{"compound": "interstitial As at the Σ7 (321)[-111] symmetric tilt grain boundary in diamond-cubic Si", "system": "charge 0, one solute atom per 1.66 nm²", "method": "PBEsol", "remark": "not checked against measurements", "lowest segregation energy, referenced to an interstitial site in bulk Si (negative values favour segregation) [eV]": -2.84}